Calculated properties

Q: What does r²SCAN give for H interstitial near the HfO2–Si(001) interface (depth 7.9 Å into Si measured from interface 2, the lower Si(001) face facing HfO2, 2 Si bonding partners at charge +1, 1 Si at charge -1) (remark: one site in one model; a metastable level in HSE06; its depth differs with its charge; the same calculation in HSE06 missed its lab check)?
A: The energy of the 0/-1 charge transition level above the valence-band maximum of silicon is 0.59 eV.

Task: estimate the TASK result for a near-interface Si vacancy in Si3N4/Si(111) (1.7 Å into the Si from interface 1, at a site bonded to 4 Si) (remark: one site in one model; one charge is only metastable; the defect moves or rebonds away from this site; the same calculation in HSE06 missed its lab check).
Answer: energy of the +2/+1 charge transition level above the valence-band maximum of silicon -0.16 eV, energy of the +2/0 charge transition level above the valence-band maximum of silicon -0.66 eV, energy of the +1/0 charge transition level above the valence-band maximum of silicon -1.15 eV, energy of the 0/-1 charge transition level above the valence-band maximum of silicon 2.22 eV and energy of the 0/-2 charge transition level above the valence-band maximum of silicon 1.60 eV